Calculated properties

HSE06 run on monoclinic HfO2 (P2_1/c, No. 14), Sr_Hf center, most stable geometry for each charge state (remark: not checked against measurements) finished: relaxation volume for q = -2, E_F at the VBM = 14.2 Å³, V_rel (q = -2, E_F = CBM) = 14.1 Å³, rate of change of the formation energy with equibiaxial tensile strain in (001), charge -2, Fermi level at the top of the valence band = -324 meV/%, formation energy strain slope, uniaxial tension ∥ [100], q = -2, E_F − E_VBM = 0 = -158 meV/%
LDA on r2SCAN+rVV10 geometries run on freestanding Hf0.5Zr0.5O2 membrane with (001) faces and 2 cation layers, derived from the tetragonal P42/nmc polymorph, hkl relative to a 3.6 Å × 3.6 Å × 5.2 Å cell, alternating Hf and Zr cation planes, each surface covered with 2 H2O per 26 Å² cell (remark: not checked against measurements) finished: total energy of the corresponding bulk phase relative to the bulk m-phase (P21/c) = 84.5 meV per cation
optB88-vdW//r2SCAN+rVV10 run on clean ruthenium (0001) surface, reaction [C5H7N2]* + Ru(tmm)(CO)3 → [C5H7N2]Ru(tmm)(CO)2* + CO (Ru(tmm)(CO)3 = tricarbonyl(trimethylenemethane)ruthenium) at a full inhibitor layer of 1,3-dimethylimidazol-2-ylidene (bound by IMe → C5H7N2* + ½ H2; 3.8 per nm²), slab cell with a surface area of 1.57 nm² (remark: not checked against measurements; from a constrained structure, not a true saddle) finished: transition-state energy referenced to the reactants at infinite separation = 3.84 eV, activation barrier from the adsorbed state = 4.48 eV
r2SCAN run on interstitial Bi in amorphous Al2O3, midgap Fermi level (remark: not checked against measurements; a learned potential made the glass) finished: lowest-energy charge state = 1 e
r2SCAN with HSE06 band edges + a polaron self-interaction correction run on B-Nb2O5, H_i center (remark: a lower state may be missing; not checked against measurements) finished: ZPL (h⁺ capture at q = 0) = 3.54 eV, reorganisation energy λ for hole capture by a centre of charge 0 = 0.55 eV, average vibrational quantum for hole capture by a center of charge 0 = 93 meV, lower bound on the Huang–Rhys factor S for hole capture in charge state 0 = 5.9, classical activation barrier to radiationless hole capture at a centre of charge 0 = 4.06 eV, luminescence band width at room temperature for capture of a hole by the defect with charge 0 = 0.55 eV
r2SCAN run on Cu at the Ir/TaN coincidence phase boundary, (111) plane of Ir against the Ta-terminated (0001) plane of WC-type TaN, most open Ir site substituted (one solute per 1.02 nm²), 16:13 commensurate cells, misorientation 13.9°, TaN strains 2.7% and 2.7% (remark: not checked against measurements; an idealized interface, with no sites tried inside the TaN) finished: energy change on moving the solute from a substitutional site in bulk Ir to the segregation site = -0.03 eV
r2SCAN+rVV10 run on one H2 molecule on free-standing graphene with a divacancy, at the saddle point for passage through the sheet (remark: the molecule can also react with the sheet) finished: highest harmonic vibrational frequency of the guest (sheet fixed) = 4678 1/cm, wavenumber of the guest's 2nd highest vibration in the harmonic approximation (sheet immobilised) = 1856 1/cm, 3rd largest harmonic wavenumber from the guest-only partial Hessian (sheet fixed) = 1162 1/cm, 4th highest normal-mode frequency of the guest in the harmonic, frozen-sheet approximation = 1066 1/cm, 5th highest normal-mode frequency of the guest in the harmonic, frozen-sheet approximation = 855 1/cm, imag. freq. along the path (fixed sheet) = 1002 1/cm
harmonic transition-state theory on RPBE//rev-vdW-DF2 run on splitting of chemisorbed CH3C(CH2)(CH3)N into adsorbed CH3C(CH2)CH3 and a nitrogen adatom on Si-terminated Mo5Si3(110) finished: base-10 logarithm of the forward reaction rate constant in s⁻¹ at 200 °C = 6.2, base-10 logarithm of the forward reaction rate constant in s⁻¹ at 300 °C = 7.6, base-10 logarithm of the forward reaction rate constant in s⁻¹ at 400 °C = 8.6, log10 of the reverse reaction rate per site in s⁻¹ at unit coverages and 300 °C = 2.2